First-principles data

formula; symmetry; theory; volume [Å³/atom]
Ta3Ru; Pm-3n; HSE03; 16.8